Within r2SCAN on r2SCAN+rVV10 geometries, a surface Hf atom (bonded to 4 O and 2 F, and to O of the adsorbate; 1.0 Å below the adsorbate-free surface's top heavy atom) beside intact adsorbed acetylacetone (enol) on surface-fluorinated monoclinic HfO2(001) bearing 7.6 bridging fluorine atoms per square nanometer (adsorbate coverage of 0.95 per nm²) (remark: one of several forms of this termination; the surface is metastable, as it has a lower form) is found to have a Bader charge of Hf (ground state) of 2.68 e and a Bader charge of Hf (with the core hole, counting its charge) of 2.85 e.

Within r2SCAN on r2SCAN+rVV10 geometries, a Hf atom (bonded to O and 11 C, and to O of the surface) of intact adsorbed Hf(MeCp)2Me(OMe) on hydroxylated monoclinic ZrO2(-111), with 4.5 bridging OH per nm² (coverage 0.75 per nm²) is found to have a Bader charge of Hf (ground state) of 2.27 e, a Bader charge of Hf (with the core hole, counting its charge) of 2.15 e and an adsorbate's gain of Bader electrons with the core hole (which overstates the charge transfer) of 0.18.